Calculated properties

gaseous SiH3(NMe2) (name: (dimethylamino)silane) was studied in binary-encounter-Bethe (BEB) theory on G0W0 levels//ωB97X-D3(BJ) (remark: not checked against measurements), where its Maxwellian-averaged ionization rate coefficient at an electron temperature of 2 eV equals 3.3e-16 m³/s, its Maxwellian-averaged ionization rate coefficient at an electron temperature of 3 eV equals 2.6e-15 m³/s, its Maxwellian-averaged ionization rate coefficient at an electron temperature of 5 eV equals 1.7e-14 m³/s and its Maxwellian-averaged ionization rate coefficient at an electron temperature of 10 eV equals 9e-14 m³/s.
Al(CH3) adsorbed on Al/Ir-terminated IrAl(110) precovered with 9.8 Al per nm² (1.02 nm² cell) was studied in rev-vdW-DF2 (remark: this method missed its lab check on clean surfaces; an adsorbed state may be short-lived; the search may have missed a lower arrangement of the layer), where its E_form (ref. Al(s), CH4(g), H2(g)) equals -0.35 eV and its shift in adsorption energy vs. the clean surface (positive if weaker) equals 0.94 eV.
the reactant complex (RC) of the oxidative addition RhCl(CO)(g) + Cl2(g) → RhCl3(CO)(g) (triplet) was studied in PBE0-D3(BJ)//ωB97X-D3(BJ) (remark: not checked against measurements), where its enthalpy relative to the separated reactants at 298 K equals -32.6 kJ/mol.
a shorted capacitor of polar (Pca21) ZrO2 (001) between Co-ended CoSi2(001) electrodes (8 cation planes thick, fluorite-type CoSi2 strained to fit the film, abrupt single-domain model, polarization counted from cubic fluorite) was studied in PBEsol with a finer k-mesh on r2SCAN+rVV10 geometries (remark: the same calculation in HSE06 missed its lab check), where its n-type Schottky barrier with polarisation pointing away from the interface equals 1.11 eV, its n-type Schottky barrier with polarisation pointing towards the interface equals 2.52 eV and its hole barrier height for polarization directed toward the interface equals 1.35 eV.
Within r2SCAN+rVV10, polar orthorhombic (Pca21) HfO2 with Mg on 3.12% of the cation sites and compensating vacancies on 1.56% of the O sites ((001) film at +2% biaxial strain, one quasi-random Hf31MgO63 cell, uniform polarization reversal with oxygen crossing the cation planes, through Pbcm) (remark: not checked against measurements) is found to have a barrier height for polarization switching of 164.4 meV per formula unit, an energy difference between the reversed and initial states at fixed dopant positions of 0.0 meV per formula unit and a Psp (half the switching charge along c) of 69.7 μC/cm2.
Within HSE06 hybrid DFT, an O vacancy with added F near the interface of orthorhombic Hf0.5Zr0.5O2(100) on amorphous SiO2 (0.3 Å into the orthorhombic Hf0.5Zr0.5O2 from interface 2) (remark: one site in one model; the defect moves or rebonds away from this site) is found to have a net spin magnetic moment in charge state +1 of 0.00 μ_B, a shortest bond length of the F atom, to Hf, charge state +1 of 2.066 Å and an IAO charge of the F atom, charge state +1 of -0.47 e.
Within r2SCAN meta-GGA, an O atom (bonded to 3 Ga; 3.50 Å from the defect) at interstitial H (charge -1; as a hydroxyl; nearest metals Ga at 2.4 Å, Ga at 2.5 Å, Ga at 2.7 Å, Ga at 2.9 Å and Ga at 3.2 Å) in amorphous Ga2O3 (remark: such values missed their lab check; a learned potential made the glass; metals trap two of the electrons; includes a lasting rearrangement of the glass) is found to have a ¹⁷O C_Q of 5.80 MHz and a ηQ of 0.35.
A Ga atom (bonded to 4 O; 3.59 Å from the defect) at an O vacancy (charge +2; the missing O was bonded to 1 In and 2 Ga; nearest metals In at 2.4 Å, Ga at 2.5 Å, Ga at 2.6 Å, Ga at 2.8 Å and Ga at 3.2 Å) in amorphous indium gallium oxide with an atomic In:Ga ratio of 1:2 was studied in LAK on r2SCAN geometries (remark: such values missed their lab check; a learned potential made the glass; includes a lasting rearrangement of the glass), where its quadrupole interaction constant C_Q of the ⁷¹Ga nucleus equals 18.7 MHz.
Within HSE06 (relaxed in HSE06), hydrogen interstitial (H_i) in amorphous Ga-Zn oxide with Ga:Zn = 1:2 (156-atom sample no. 6, Fermi level at the conduction band minimum, against ½H2) (remark: a learned potential made the glass; the activation energy is too high, to judge by measurements) is found to have a combined formation (lowest) and long-range migration energy, E_f + Eb, in the +1 charge state of 0.66 eV.
Within HSE06-D3(BJ) on r2SCAN+rVV10 geometries, N (one atom) on suspended Stone-Wales-defective graphene (at the transition state for passing through) (remark: bonds of the sheet break open) is found to have a total magnetic moment of 1 μ_B.
enol-Hacac(ads) on pristine InAs(110) (coverage 0.64 per nm², intact) was studied in r2SCAN+rVV10, where its total Bader charge summed over the adsorbate atoms, net of nuclear charge equals -0.03 e and its vacuum level shift ΔE_vac due to adsorption equals -0.87 eV.
Within RPBE on rescaled r2SCAN geometries, tantalum nitride (TaN) in No. 225 is found to have a Fermi-level density of states D(EF) of the bulk crystal of 0.413 states/(eV atom).
Within ωB97M-V/SMD//B3LYP-D4 with no outer waters, aqueous [Ir(SO4)(H2O)5]⁺ (octahedral, singlet, ligand bound by 1 sulfuryl O; ligand, in any protonation state: sulfate) is found to have an orbital energy of the HOMO of -9.883 eV, a lowest virtual orbital energy εL (possibly a diffuse state) of 0.399 eV, a Gibbs energy of solvation in a continuum solvent of -564.2 kJ/mol and a μ (center-of-mass origin) of 24.57 D.
Within PW6B95-D3(BJ)//ωB97X-D3(BJ), the reactant complex (RC) of the oxidative addition IrCl(CO)2(g) + CH3OH(g) → IrH(CH3O)Cl(CO)2(g) (singlet) (remark: not checked against measurements) is found to have an enthalpy relative to the separated reactants at 298 K of -113.1 kJ/mol.
Within r2SCAN meta-GGA, cleavage fracture on a (10-10) plane decorated with Te_N substitutional defects in aluminum nitride (AlN) in No. 186 (wurtzite structure, 1.62 Te per nm² or 1 per 4 primitive cells of the plane, neutral cell, cut between atomic planes 1.79 Å apart, with Al and N outermost on both sides) is found to have an energy per unit area to pull the two half-crystals rigidly apart by 0.25 Å of 0.504 J m-2, an energy per unit area to pull the two half-crystals rigidly apart by 0.45 Å of 1.233 J m-2, an energy per unit area to pull the two half-crystals rigidly apart by 0.65 Å of 1.972 J m-2, an energy per unit area to pull the two half-crystals rigidly apart by 0.9 Å of 2.767 J m-2, an energy per unit area to pull the two half-crystals rigidly apart by 1.4 Å of 3.797 J m-2 and an energy per unit area to pull the two half-crystals rigidly apart by 2.2 Å of 4.426 J m-2.
a regular Si–O bond in the interfacial region of HfSiO4 on Si(001) (0.1 Å into the Si from interface 1, the upper (001) face of Si against HfSiO4, total charge 0, reaction: among the atoms of Si-O + H2O, a step that breaks O-H and forms Si-O and O-H) was studied in RPBE (remark: one path at one site in one model; not checked against measurements), where its initial-state energy relative to the isolated neutral site and gas-phase H2O equals 0.66 eV and its EFS − E(site⁰) − E(H2O, gas) equals 1.75 eV.